Mo1 S2 Se2 W1 (space group Cm) by optB88-vdW → hole mass (harmonic mean over directions) 0.844 m_e
Al3 Ga1 O6 (space group Cm) by PBE+D3(BJ) → hole mass (harmonic mean over directions) 4.206 m_e